1. α-cristobalite SiO2(101) surface with 4.9 single silanol groups per nm², N atom (in C4H13N2Si; bonded to 2 C and Si; accepting an H bond from O) of the adsorbed product of the step O-H* + SiH(NMe2)3 → O-SiH(NMe2)2* + HNMe2, coverage 0.61 per nm²: HSE06 ΔSCF on r2SCAN+rVV10 geometries (remark: not checked against measurements; the product may have lower forms) core-level N 1s binding-energy shift (relative to N bonded to 2 C and Si in gaseous SiH(NMe2)3) 0.76 eV
2. reaction Ru(hfac)2(CO)2* + O* → Ru(CF3C(O)CC(CF3)O)(hfac)(CO)2* + OH* on Ru(0001), hfac: hexafluoroacetylacetonate: r2SCAN+rVV10//rev-vdW-DF2 (remark: this method puts whole depositions too far uphill) reaction energy (each species adsorbed separately) -0.17 eV
3. monoclinic hafnium dioxide, C–H defect pair (C_{O}–H_{i}), charge 0, spin 1/2, on the O site with 3 Hf at a mean 2.08 Å, about C1 symmetry, nucleus: O with 4 Hf at 2.16 to 2.28 Å, 2.88 Å from the atom with the most spin: HSE06 (remark: this charge is never the stable one; the sign means little, as η is near 1) quadrupole coupling eQVzz/h of ¹⁷O -0.78 MHz, field-gradient asymmetry η 0.92
4. P substituting for Si at the (131) twin boundary in C54 TiSi2, one solute atom per 0.73 nm², with a the shortest axis and c the longest: RPBE (remark: not checked against measurements) segregation energy from a substitutional site in bulk TiSi2 (negative if bound) (most stable site) -0.10 eV